N vacancy plus H close to the interface between Si3N4 and a polar face of GaN, 1.4 Å into the amorphous Si3N4 from interface 2, the N face, (000-1), of GaN against Si3N4 / TASK (remark: one site in one model; one charge is only metastable; the passivant doesn't stay bonded at the defect; the same calculation in HSE06 missed its lab check) / defect transition level (+1/0) above EV of GaN: 0.36 eV